Computed values

NaGaSn5 in C2 by DFT-r2SCAN → ρ 5.13 g/cc, cohesive energy 2.98 eV/atom
Li₂SnV₃O₈ in Cc by r2SCAN+U (remark: the magnetic order is undecided) → max. atomic moment 1.42 μB, magnetization 0.40 T, energy of the lowest non-ferromagnetic order relative to the ferromagnetic state 0.0 meV per magnetic atom
Mg₂AlB₂ in P-6m2 by DFT-r2SCAN → ΔEf -0.1 eV/atom
NbSeSCl2 in Cm by r2SCAN+rVV10 → calculated difference between the minimum direct gap and the fundamental band gap of the freestanding monolayer 0.00 eV, monolayer ionization potential 5.73 eV, vacuum-level shift from one side of a freestanding layer to the other 0.29 eV, calculated bandgap difference ΔEg (isolated layer minus bulk crystal) 0.36 eV, net magnetic moment per unit area of a freestanding monolayer 0 μB per nm²
orthorhombic perovskite CaZrO₃ by diffusion Monte Carlo on cohesion (with LDA's fixed nodes) → DMC cohesive energy 6.87 eV/atom
Pd₂PbSn₃ in Fmm2 by DFT-PBEsol → mean atomic volume 21 A^3/atom
BaFeGaO₄ in P321 by r2SCAN+U → max. atomic moment 3.67 μB, magnetization 0.00 T, energy of the lowest non-ferromagnetic order relative to the ferromagnetic state -236 meV per magnetic atom
Mn₅Cl₈ in C2/m by r2SCAN+U+rVV10 → mean atomic volume 23 A^3/atom